First-principles data

| compound | case | method | remark | log10 of the rate constant of crossing the barrier in s⁻¹ (25 °C) | log10 of the rate constant of crossing the barrier in s⁻¹ (250 °C) | log10 of the rate constant of crossing the barrier in s⁻¹ (600 °C) |
|---|---|---|---|---|---|---|
| Si(100)-(2×1):F with one F on each dimer atom | etch step (*Ge)SiF3 → *GeF + SiF2(g) (SiF2 leaving; once the site has reacted with 2 F2; Ge in place of three of the site's Si neighbours), surface area of 1.18 nm² per cell | transition-state theory on r2SCAN+rVV10 | this method missed its lab check on barriers; a higher saddle may lie on the way; the products lie above the transition state; the saddle may be that of another motion | -34.7 | -13.5 | -2.2 |